Calculated properties

crystal & space group & system & method & remark & result & lab value \\
\hline
Cu$_2$BeSiS$_4$ & I$\bar{4}$2m & - & DFT-r2SCAN & - & total magnetic moment per atom 0.00 Bohr magnetons per atom & - \\
PbCu$_4$Au$_3$O$_{12}$ & Im$\bar{3}$ & - & r²SCAN+U & - & bulk modulus 182 GPa & - \\
cubic CaSiO$_3$ perovskite & Pm$\bar{3}$m & - & DFT-PBEsol & - & bulk modulus 232 GPa & bulk modulus 236 GPa (cubic perovskite, 300 K, isothermal, third-order Birch-Murnaghan fit, P-V equation of state) \\
Lu$_2$GeO$_5$ & Pnnm & (110) facet & DFT-r2SCAN & - & E$_{vac}$ − E$_{VBM}$ 6.23 eV & - \\
Tl$_2$WO$_6$ & P$\bar{1}$ & - & DFT-HSE06 & - & calculated E$_g$ (direct) 2.30 eV; ρ 9.48 g/cm3; formation energy with respect to competing phases 14 meV/atom & - \\
ordered Na$_{0.5}$Li$_{0.5}$ScTe$_2$ & P$\bar{3}$m1 & (0001) facet & r²SCAN+rVV10 & - & surface energy 0.47 J/m2 & - \\
Bi$_3$B$_4$Br$_5$ & R3 & (11$\bar{2}$3) facet & r²SCAN+rVV10 & may be polar & surface energy 0.25 J/m2 & - \\
ordered RuTe$_{0.25}$Se$_{1.75}$ & R3 & - & r²SCAN+rVV10 & - & formation energy -0.51 eV atom⁻¹ & - \\
K2W2O7 & P21/c & - & DD-r²SCANH with spin-orbit coupling & - & calculated band-gap energy 4.91 eV & - \\
AgAu2TaTe4 & P3m1 & - & r²SCAN+rVV10 & - & ρ 9.82 g/cm3; formation energy with respect to competing phases 191 meV/atom; crystal binding energy relative to isolated atoms 3.67 eV atom⁻¹; N(E$_F$) 0.35 per eV per atom & - \\
Ba$_4$Ni$_3$Cr(P$_2$O$_7$)$_4$ & P1 & - & r²SCAN+U & the magnetic order is undecided & max. atomic moment 3.12 μ_B; magnetization 0.12 T; ferromagnetic stabilization energy relative to the lowest competing magnetic order -3 meV per magnetic atom & - \\
AlVO(PO$_4$) & C2/c & (20$\bar{1}$) facet & DFT-r2SCAN & - & surface energy 1.24 J/m2 & - \\
Be$_2$B$_2$O$_5$ & P2$_1$ & - & DFT-HSE06 & - & formation energy -2.65 eV atom⁻¹ & - \\
W$_3$SbSe$_5$ & Pm & - & r²SCAN+rVV10 & the magnetic order is undecided & max. atomic moment 0.13 μ_B; magnetization 0.01 T; magnitude of the spin polarization at the Fermi level 19 %; ferromagnetic stabilization energy relative to the lowest competing magnetic order 4 meV per magnetic atom & - \\
ThP$_2$O$_7$ & P$\bar{1}$ & - & HSEsol & - & calculated E$_g$ (direct) 7.45 eV; calculated band gap with SOC 7.39 eV; ρ 3.91 g/cm3; formation energy with respect to competing phases 4 meV/atom & ThP2O7 (α, cubic, Pa-3): density 4.06 g/cm³ (powder) \\
beta-SnSe & Cmcm & - & vdW-DF3-opt2 & - & formation energy -0.46 eV atom⁻¹ & formation enthalpy -94.5 kJ/mol (β, 298 K) \\
Mg$_2$InN & P6$_3$/mmc & neutral nitrogen vacancy defect & DFT-r2SCAN & - & vacancy-induced change in total magnetic moment 0.00 μ_B & - \\
Hf$_8$Cd$_2$Al$_2$N$_5$ & P3m1 & - & DFT-r2SCAN & - & mean specific surface energy of the Wulff polyhedron 1.20 J/m2; dominant facet family's share of the equilibrium crystal shape (ECS) area 50 %; flatness of the Wulff construction 2.01; elongation of the equilibrium crystal habit 1; particle sphericity from the Wulff construction 0.79; E$_f$ of a 5 nm nanoparticle -1.061 eV atom⁻¹ & - \\
V$_5$N$_6$ & P6$_3$/mcm & - & r²SCAN-L & - & max. atomic moment 0.42 μ_B; magnetization 0.11 T; magnitude of the spin polarization at the Fermi level 54 %; ferromagnetic stabilization energy relative to the lowest competing magnetic order 4 meV per magnetic atom & - \\
Sc18Hf4Zn41 & P1 & - & DFT-r2SCAN & - & formation energy -0.36 eV atom⁻¹ & - \\
Pt$_2$Te & P6$_3$/mmc & - & DFT-r2SCAN & - & surface energy γ of the lowest-energy face in its most stable termination 0.52 J/m2; work function ϕ of the energetically favoured termination of the easiest-to-form crystal face 4.64 eV & - \\
NaAgBeSiS$_4$ & Pc & (010) facet & DFT-r2SCAN & - & E$_{vac}$ − E$_{VBM}$ 6.14 eV & - \\
Mn5Al2B2 & Cmce & - & DFT-r2SCAN & - & total magnetic moment per atom 0.00 Bohr magnetons per atom & - \\
MnCoGe & Pnma & - & DFT-r2SCAN & - & shear modulus of elasticity 65 GPa; Young's modulus E 170 GPa & - \\